Ga2CdSiP4 (I-42m) by r²SCAN → density 4.04 g cm⁻³, E_coh per atom 3.52 eV/atom